r2SCAN run on Co at the Σ7 (321)[-111] symmetric tilt grain boundary in fcc Rh, substituting for Rh, 3.7 solute atoms per nm² finished: minimum Co–Rh separation = 2.40 Å, net Bader charge of the Co solute atom = 0.40 e, increase in normal expansion over the pure, solute-free grain boundary = -0.11 Å, Co impurity moment = 2.08 Bohr magnetons